Relaxed structures from a DFT study of Na on Mg's site next to Sc on Mg's site in MgO (Fm-3m)

They can include metastable forms and reference structures, such as a clean host or a free molecule. Learned potentials proposed many of the starting structures, and made any amorphous part.

A periodic cell (Mg78NaO80Sc), relaxed in HSE06:
160
Lattice="4.2019 8.4039 -8.4039 8.4039 8.4039 4.2019 8.4039 -8.4039 4.2019" pbc="T T T"
O 8.401 4.202 -6.303
Mg 4.167 6.274 -6.32
O 6.304 6.308 -6.301
Sc 6.281 8.405 -6.324
O 8.404 8.405 -6.287
O 8.389 2.113 -4.203
Mg 10.516 2.085 -4.206
O 12.613 2.216 -4.195
O 2.101 4.203 -4.204
Mg 4.197 4.197 -4.2
O 6.301 4.204 -4.204
Mg 8.407 4.194 -4.201
O 10.492 4.216 -4.202
O 4.205 6.296 -4.196
Mg 6.298 6.273 -4.171
O 8.397 6.307 -4.206
Mg 10.506 6.301 -4.199
O 6.315 8.405 -4.201
Mg 8.431 8.405 -4.173
O 10.505 8.405 -4.202
O 8.397 10.502 -4.206
Mg 10.506 10.508 -4.199
O 10.492 12.593 -4.202
O 12.612 14.593 -4.195
O 8.388 0.001 -2.089
Mg 10.496 0.001 -2.123
O 2.103 2.102 -2.102
Mg 4.202 2.101 -2.103
O 6.3 2.102 -2.1
Mg 8.402 2.099 -2.106
O 10.503 2.102 -2.1
Mg 12.571 2.131 -2.118
O 14.708 2.098 -2.099
O 4.202 4.201 -2.101
Mg 6.303 4.197 -2.095
O 8.401 4.201 -2.103
Mg 10.5 4.208 -2.104
O 12.607 4.218 -2.089
Mg 14.704 4.225 -2.104
O 16.805 4.203 -2.101
O 6.302 6.304 -2.102
Mg 8.405 6.297 -2.097
O 10.504 6.306 -2.104
Mg 12.605 6.308 -2.098
O 14.705 6.307 -2.102
Mg 16.811 6.311 -2.098
O 8.403 8.405 -2.105
Mg 10.512 8.405 -2.096
O 12.608 8.405 -2.104
Mg 14.707 8.405 -2.104
Mg 8.405 10.512 -2.097
O 10.504 10.503 -2.104
Mg 12.605 10.501 -2.098
O 14.705 10.502 -2.102
Mg 16.81 10.498 -2.098
Mg 10.5 12.602 -2.104
O 12.607 12.591 -2.089
Mg 14.704 12.584 -2.104
O 12.622 0.001 -1.99
Mg 6.309 -2.106 -0.003
O 8.402 -2.099 -0.003
Mg 10.501 -2.101 -0.001
O 2.212 0.001 0.018
Mg 4.241 0.001 -0.031
O 6.302 0.001 0.006
Mg 8.404 0.001 -0.004
O 10.494 0.001 0.006
Mg 12.571 0.001 0.039
Mg 2.084 2.131 -0.034
O 4.207 2.109 0.006
Mg 6.309 2.108 -0.003
O 8.402 2.101 -0.003
Mg 10.501 2.102 -0.001
O 12.609 2.109 0.005
Mg 14.702 2.133 0.031
Mg 4.205 4.209 -0.001
O 6.302 4.204 0
Mg 8.404 4.204 0
O 10.505 4.202 -0.002
Mg 12.6 4.209 0.002
O 14.705 4.202 -0.002
Mg 16.81 4.211 0.001
Mg 6.307 6.307 0.005
O 8.404 6.291 -0.014
Mg 10.5 6.306 -0.001
O 12.605 6.305 0.002
Mg 14.705 6.304 0
O 16.793 6.292 -0.001
Mg 18.92 6.32 -0.004
Mg 8.404 8.405 -0.014
O 10.518 8.405 -0.014
Mg 12.606 8.405 0.001
O 14.702 8.405 -0.002
Mg 16.791 8.405 -0.004
O 18.792 8.405 0.004
Mg 10.5 10.504 -0.001
O 12.605 10.505 0.002
Mg 14.705 10.505 0
O 8.409 8.405 1.985
Mg 6.312 -4.21 2.104
O 8.405 -4.188 2.089
Mg 10.5 -4.196 2.097
Mg 4.233 -2.132 2.098
O 6.303 -2.097 2.101
Mg 8.406 -2.1 2.097
O 10.505 -2.097 2.1
Mg 12.602 -2.106 2.107
Mg 6.32 0.001 2.103
O 8.402 0.001 2.101
Mg 10.497 0.001 2.105
O 12.605 0.001 2.1
Mg 14.705 0.001 2.118
Mg 4.233 2.133 2.098
O 6.303 2.098 2.101
Mg 8.406 2.102 2.097
O 10.505 2.099 2.1
Mg 12.602 2.107 2.107
O 14.706 2.102 2.1
Mg 6.312 4.211 2.104
O 8.405 4.189 2.089
Mg 10.5 4.197 2.097
O 12.606 4.204 2.101
Mg 14.707 4.208 2.107
O 16.805 4.204 2.099
O 6.302 6.302 2.1
Mg 8.401 6.32 2.112
O 10.507 6.303 2.1
Mg 12.606 6.304 2.099
O 14.704 6.303 2.102
Mg 16.806 6.306 2.095
O 18.907 6.304 2.102
Mg 10.485 8.405 2.093
O 12.613 8.405 2.094
Mg 14.71 8.405 2.095
Mg 8.4 -4.181 4.197
O 10.518 -4.186 4.203
O 8.403 -2.094 4.201
Mg 10.508 -2.096 4.201
O 12.608 -2.099 4.2
Mg 8.406 0.001 4.203
O 10.503 0.001 4.197
Mg 12.608 0.001 4.206
O 14.696 0.001 4.189
O 8.403 2.096 4.201
Mg 10.508 2.097 4.201
O 12.608 2.101 4.2
Mg 14.711 2.098 4.206
O 16.808 2.114 4.188
Mg 8.4 4.182 4.197
O 10.518 4.187 4.203
Mg 12.609 4.196 4.201
O 14.706 4.202 4.202
Mg 16.808 4.201 4.202
Mg 10.488 6.274 4.167
O 12.611 6.296 4.208
O 12.593 0.001 6.289
Mg 14.721 0.001 6.317
O 14.706 2.103 6.302
Mg 16.805 2.086 6.314
Na 16.782 0.001 8.378

A periodic cell (Mg78NaO80Sc), relaxed in DD-r2SCAN (33.3% exact exchange):
160
Lattice="4.1658 8.3316 -8.3316 8.3316 8.3316 4.1658 8.3316 -8.3316 4.1658" pbc="T T T"
Mg 4.128 6.219 -6.265
Sc 6.225 8.332 -6.269
O 8.328 4.165 -6.248
O 6.249 6.248 -6.246
O 8.334 8.332 -6.233
O 8.316 2.094 -4.165
Mg 10.425 2.066 -4.169
O 12.503 2.194 -4.158
Mg 4.159 4.16 -4.162
O 6.246 4.166 -4.166
Mg 8.333 4.157 -4.163
O 10.402 4.179 -4.165
O 4.168 6.242 -4.159
Mg 10.415 6.246 -4.162
O 8.323 6.252 -4.169
O 6.259 8.332 -4.16
O 10.414 8.332 -4.165
Mg 12.499 8.332 -4.163
O 8.323 10.411 -4.169
Mg 10.415 10.417 -4.162
O 10.402 12.485 -4.165
O 12.503 14.469 -4.158
Mg 6.243 6.217 -4.133
Mg 8.358 8.332 -4.135
O 8.315 0 -2.071
Mg 10.405 0 -2.104
O 2.085 2.084 -2.084
Mg 4.165 2.083 -2.084
O 6.245 2.084 -2.08
Mg 8.329 2.08 -2.087
O 10.41 2.084 -2.08
Mg 12.46 2.113 -2.099
O 14.58 2.084 -2.08
O 4.165 4.165 -2.082
Mg 6.247 4.16 -2.076
O 8.327 4.165 -2.083
Mg 10.409 4.171 -2.085
O 12.497 4.181 -2.07
Mg 14.576 4.188 -2.085
O 16.66 4.167 -2.082
O 6.246 6.249 -2.082
Mg 8.332 6.242 -2.077
O 10.412 6.251 -2.085
Mg 12.495 6.253 -2.079
O 14.577 6.252 -2.083
Mg 16.665 6.257 -2.079
O 8.33 8.332 -2.085
Mg 10.421 8.332 -2.077
O 12.498 8.332 -2.085
Mg 14.579 8.332 -2.084
Mg 8.332 10.421 -2.077
O 10.412 10.412 -2.085
Mg 12.495 10.41 -2.078
O 14.577 10.411 -2.083
Mg 16.665 10.407 -2.079
Mg 10.409 12.493 -2.085
O 12.497 12.482 -2.07
Mg 14.576 12.475 -2.085
O 12.506 0 -1.973
O 10.413 -4.165 -0.001
Mg 6.254 -2.089 -0.002
O 8.329 -2.082 -0.001
Mg 10.409 -2.083 0
O 2.19 0 0.012
Mg 4.205 0 -0.031
O 6.248 0 0.006
Mg 8.331 0 -0.003
O 10.402 0 0.008
Mg 12.461 0 0.042
Mg 2.065 2.113 -0.035
O 4.17 2.09 0.007
Mg 6.254 2.089 -0.002
O 8.329 2.082 -0.001
Mg 10.409 2.083 0
O 12.499 2.09 0.006
Mg 14.575 2.115 0.033
Mg 4.168 4.173 0
O 6.247 4.167 0.002
Mg 8.331 4.168 0.002
O 10.413 4.165 -0.001
Mg 12.491 4.172 0.003
O 14.577 4.166 0
Mg 16.665 4.175 0.003
O 8.331 6.237 -0.012
O 12.496 6.25 0.003
Mg 14.577 6.25 0.001
O 16.648 6.238 0.001
Mg 6.252 6.253 0.006
Mg 10.409 6.251 0.001
Mg 18.757 6.266 -0.003
Mg 8.33 8.332 -0.013
O 10.426 8.332 -0.013
Mg 12.496 8.332 0.002
O 14.575 8.332 -0.001
Mg 16.645 8.332 -0.003
O 18.631 8.332 0.004
Mg 10.409 10.413 0.001
O 12.496 10.414 0.003
Mg 14.577 10.414 0.001
O 8.335 8.332 1.971
Mg 6.256 -4.175 2.087
O 8.332 -4.153 2.073
Mg 10.409 -4.161 2.08
Mg 4.196 -2.115 2.081
O 6.248 -2.08 2.084
Mg 8.332 -2.083 2.08
O 10.414 -2.08 2.083
Mg 12.493 -2.088 2.09
Mg 6.264 0 2.086
O 8.328 0 2.084
Mg 10.405 0 2.088
O 12.495 0 2.084
Mg 14.578 0 2.101
Mg 4.196 2.116 2.081
O 6.248 2.08 2.084
Mg 8.332 2.083 2.08
O 10.414 2.08 2.083
Mg 12.493 2.088 2.09
O 14.578 2.083 2.083
Mg 6.257 4.175 2.087
O 8.332 4.153 2.073
Mg 10.409 4.161 2.08
O 12.496 4.167 2.084
Mg 14.579 4.172 2.09
O 16.659 4.167 2.082
O 6.247 6.247 2.083
O 10.416 6.247 2.082
Mg 12.496 6.249 2.082
O 14.576 6.248 2.085
O 18.742 6.248 2.086
Mg 8.327 6.265 2.096
Mg 16.661 6.251 2.079
Mg 10.393 8.332 2.077
O 12.504 8.332 2.077
Mg 14.583 8.332 2.078
Mg 10.396 6.219 4.131
O 10.425 -4.15 4.168
Mg 8.327 -4.145 4.162
O 8.33 -2.077 4.166
Mg 10.416 -2.078 4.166
O 12.498 -2.082 4.166
O 10.411 0 4.163
Mg 12.498 0 4.171
O 14.569 0 4.155
O 8.33 2.077 4.166
Mg 10.416 2.078 4.166
O 12.498 2.082 4.166
Mg 14.583 2.079 4.172
O 16.663 2.095 4.154
Mg 8.327 4.145 4.162
O 10.425 4.15 4.168
Mg 12.499 4.159 4.166
O 14.578 4.165 4.168
Mg 16.662 4.164 4.167
O 12.502 6.242 4.172
O 12.484 0 6.237
O 14.578 2.085 6.249
Mg 14.594 0 6.264
Mg 16.659 2.066 6.261
Na 16.636 0 8.307

A periodic cell (Mg78NaO80Sc), relaxed in r2SCAN:
160
Lattice="4.2038 8.4076 -8.4076 8.4076 8.4076 4.2038 8.4076 -8.4076 4.2038" pbc="T T T"
O 8.404 4.203 -6.305
Mg 4.168 6.277 -6.323
O 6.305 6.306 -6.303
Sc 6.28 8.408 -6.328
O 8.41 8.408 -6.289
O 8.392 2.113 -4.203
Mg 10.52 2.085 -4.207
O 12.617 2.215 -4.196
O 2.101 4.205 -4.205
Mg 4.197 4.198 -4.2
O 6.303 4.205 -4.204
Mg 8.409 4.195 -4.201
O 10.496 4.217 -4.203
O 4.206 6.299 -4.198
Mg 6.3 6.276 -4.172
O 8.399 6.309 -4.207
Mg 10.51 6.304 -4.2
O 6.316 8.408 -4.198
Mg 8.432 8.408 -4.174
O 10.509 8.408 -4.203
Mg 12.613 8.408 -4.201
O 8.399 10.506 -4.207
Mg 10.51 10.512 -4.2
O 10.496 12.598 -4.203
O 12.617 14.601 -4.196
O 8.391 0 -2.09
Mg 10.499 0 -2.123
O 2.103 2.103 -2.102
Mg 4.203 2.102 -2.102
O 6.301 2.103 -2.099
Mg 8.405 2.1 -2.106
O 10.506 2.102 -2.099
Mg 12.575 2.131 -2.119
O 14.713 2.102 -2.099
O 4.202 4.203 -2.101
Mg 6.304 4.198 -2.095
O 8.404 4.203 -2.103
Mg 10.504 4.209 -2.104
O 12.611 4.219 -2.089
Mg 14.71 4.227 -2.104
O 16.812 4.205 -2.101
O 6.303 6.306 -2.102
Mg 8.408 6.3 -2.096
O 10.507 6.308 -2.104
Mg 12.609 6.31 -2.098
O 14.71 6.31 -2.102
Mg 16.817 6.314 -2.097
O 8.406 8.408 -2.105
Mg 10.515 8.408 -2.096
O 12.612 8.408 -2.104
Mg 14.712 8.408 -2.103
Mg 8.408 10.516 -2.096
O 10.507 10.507 -2.104
Mg 12.609 10.505 -2.097
O 14.71 10.506 -2.102
Mg 16.817 10.502 -2.098
Mg 10.504 12.607 -2.104
O 12.611 12.596 -2.089
Mg 14.71 12.588 -2.104
O 12.623 0 -1.992
Mg 6.31 -2.108 -0.002
O 8.405 -2.101 -0.001
Mg 10.505 -2.102 0
O 2.21 0 0.015
Mg 4.242 0 -0.029
O 6.304 0 0.007
Mg 8.407 0 -0.003
O 10.498 0 0.007
Mg 12.577 0 0.041
Mg 2.083 2.131 -0.033
O 4.208 2.109 0.007
Mg 6.31 2.108 -0.002
O 8.405 2.101 -0.001
Mg 10.505 2.102 0
O 12.613 2.109 0.006
Mg 14.708 2.132 0.031
Mg 4.206 4.211 0
O 6.303 4.205 0.002
Mg 8.407 4.206 0.002
O 10.508 4.203 -0.001
Mg 12.605 4.21 0.003
O 14.71 4.203 -0.001
Mg 16.817 4.213 0.002
Mg 6.309 6.309 0.006
O 8.407 6.294 -0.012
Mg 10.504 6.308 0.001
O 12.61 6.307 0.003
Mg 14.71 6.307 0.001
O 16.8 6.295 0.001
Mg 18.928 6.323 -0.003
Mg 8.406 8.408 -0.013
O 10.521 8.408 -0.013
Mg 12.61 8.408 0.002
O 14.708 8.408 -0.001
Mg 16.797 8.408 -0.003
O 18.801 8.408 0.005
Mg 10.504 10.508 0.001
O 12.61 10.509 0.003
Mg 14.71 10.509 0.001
O 8.411 8.408 1.989
Mg 6.313 -4.212 2.106
O 8.408 -4.191 2.092
Mg 10.504 -4.199 2.099
Mg 4.233 -2.133 2.1
O 6.305 -2.098 2.103
Mg 8.408 -2.102 2.099
O 10.509 -2.099 2.102
Mg 12.607 -2.107 2.109
Mg 6.322 0 2.105
O 8.405 0 2.103
Mg 10.501 0 2.107
O 12.61 0 2.103
Mg 14.711 0 2.121
Mg 4.233 2.133 2.1
O 6.305 2.099 2.103
Mg 8.408 2.102 2.099
O 10.509 2.099 2.102
Mg 12.607 2.107 2.109
O 14.711 2.102 2.102
Mg 6.313 4.213 2.106
O 8.408 4.191 2.092
Mg 10.504 4.199 2.099
O 12.61 4.205 2.103
Mg 14.712 4.21 2.108
O 16.811 4.205 2.101
O 6.304 6.304 2.102
Mg 8.403 6.322 2.115
O 10.511 6.305 2.102
Mg 12.61 6.306 2.101
O 14.709 6.305 2.104
Mg 16.813 6.308 2.098
O 18.914 6.305 2.105
Mg 10.488 8.408 2.095
O 12.617 8.408 2.096
Mg 14.716 8.408 2.097
Mg 8.403 -4.183 4.2
O 10.521 -4.188 4.206
O 8.406 -2.096 4.204
Mg 10.512 -2.097 4.204
O 12.612 -2.101 4.204
O 10.507 0 4.2
Mg 12.613 0 4.209
O 14.702 0 4.193
O 8.406 2.096 4.204
Mg 10.512 2.097 4.204
O 12.612 2.101 4.204
Mg 14.717 2.098 4.21
O 16.815 2.114 4.191
Mg 8.403 4.183 4.2
O 10.521 4.189 4.206
Mg 12.613 4.197 4.204
O 14.711 4.203 4.205
Mg 16.814 4.202 4.205
Mg 10.491 6.277 4.171
O 12.615 6.299 4.211
O 12.598 0 6.294
Mg 14.727 0 6.322
O 14.711 2.104 6.306
Mg 16.811 2.085 6.319
Na 16.789 0 8.384
